DFT results

* SiO2 (#152), alpha-quartz form, pure shear stress on (10-11) along [-12-10], cell otherwise relaxed: r²SCAN (remark: the indices depend on the axes' setting, which may be turned 180° about c from the usual one) strain normal to the plane (at 21% shear strain) -1.7 %, strain normal to the plane (at 24.5% shear strain) -1.8 %, strain normal to the plane (at 28% shear strain) -1.7 %, strain normal to the plane (at 31.5% shear strain) -1.5 %, strain normal to the plane (at 33.2% shear strain) -1.2 %, strain normal to the plane (at 35% shear strain) -1.0 %
* Si (#227), ordered alloy with Se substituting for 1 of 16 Si atoms, Si15Se (F-43m), uncharged cell, pure shear stress on (111) along [11-2], other stresses zero: r²SCAN strain normal to the plane (at 21% shear strain) 0.9 %, strain normal to the plane (at 24.5% shear strain) 0.8 %, strain normal to the plane (at 28% shear strain) 0.6 %, strain normal to the plane (at 31.5% shear strain) 0.3 %, strain normal to the plane (at 35% shear strain) -0.1 %, strain normal to the plane (at 36.8% shear strain) -0.1 %
* AlN (#186), ordered alloy with Y substituting for 1 of 8 Al atoms, wurtzite, charge-neutral Al7YN8 supercell, space group P3m1, (10-10)[-12-10] shear, other stress components relaxed: r²SCAN strain normal to the plane (at 1.4% shear strain) 0.0 %, strain normal to the plane (at 3.5% shear strain) 0.2 %, strain normal to the plane (at 7% shear strain) 0.6 %, strain normal to the plane (at 10.5% shear strain) 1.2 %, strain normal to the plane (at 14% shear strain) 1.8 %, strain normal to the plane (at 17.5% shear strain) 2.4 %
* GaAs (#216), biaxial tension, ε_xx = ε_yy, σ_zz = 0, z ⊥ (110): r²SCAN strain normal to the plane (at 0.8% biaxial strain) -0.4 %, strain normal to the plane (at 2% biaxial strain) -0.9 %, strain normal to the plane (at 4% biaxial strain) -1.6 %, strain normal to the plane (at 6% biaxial strain) -2.2 %, strain normal to the plane (at 8% biaxial strain) -2.7 %, strain normal to the plane (at 10% biaxial strain) -3.1 %
* Ru (#194), sheared along [0001] on (10-10), cell otherwise free to relax: r²SCAN strain normal to the plane (at 14.9% shear strain) 0.2 %, strain normal to the plane (at 15.8% shear strain) -0.1 %, strain normal to the plane (at 17.5% shear strain) -1.0 %